Computed values

Formula	Symmetry	Theory	Incompressibility [GPa]	experimental value
IrLa2NaO6	P21/c	r2SCAN	114	-
ordered In0.75Al0.25Bi	P-43m	r2SCAN	38	-
Ni5Co3	P2/m	r2SCAN	220	-
AlTi3H3	Pm-3n	r2SCAN	128	-
silicon monotelluride (SiTe)	R3m	r2SCAN+rVV10	42	-
Sc8Se3S4	C2/m	r2SCAN	88	-
1T-SiTe2	P-3m1	r2SCAN+rVV10	33	-
Y2TeS2	Immm	r2SCAN	51	-
pyrochlore V2Y2O7	-	r2SCAN	211	-
GaAg2BS4	I-4	r2SCAN+rVV10	84	-
Cd7Pt4Sr3	C2/m	r2SCAN	69	-
NiEr2Ge	Amm2	r2SCAN	89	-
W2B	I4/mcm	r2SCAN	348	-
LiMgIn	P3m1	r2SCAN	37	-
TiScO	P4/nmm	PBEsol	158	-
rock-salt ScSb	Fm-3m	r2SCAN+rVV10	73	bulk modulus 58 GPa
Cu3BaGe2	C2/m	r2SCAN	55	-
lithium tetrachlorogallate (LiGaCl4)	P21/c	r2SCAN	10	-
beta-tantalum hemihydride	-	r2SCAN	214	-
Hf3C2O	C2/m	PBEsol	235	-
AuNd3O	Cmcm	r2SCAN	75	-
PdSbSe	P213	PBEsol	101	-
spinel Sc2MgTe4	-	r2SCAN	47	-
IrTiO4	Cmmm	r2SCAN	264	-
HgZnPb2Sb4	I-4	r2SCAN+rVV10	43	-
Hg3AgLu4	I4/mmm	r2SCAN+rVV10	86	-
Al8GeO14	Pmc21	r2SCAN	137	-
AlCdSbSe	R3m	r2SCAN+rVV10	55	-
ordered Hf0.5Zr2.5Zn2	P4/mmm	r2SCAN	111	-
BiGdSrBaO6	P-1	r2SCAN	125	-
SrPtB2O6	R-3	r2SCAN	128	-
Sc3AlO6	R-3	r2SCAN	194	-